Calculated properties

PET-OMAD-S+D3(BJ) (machine-learned potential) gives ordered WS₁.₂₅Se₀.₇₅ [No. 6] (Pm-ordered, unlike-pair fraction 46%) a total energy with respect to the Pm configuration with 25% unlike-atom pairs of 0.747 meV per atom.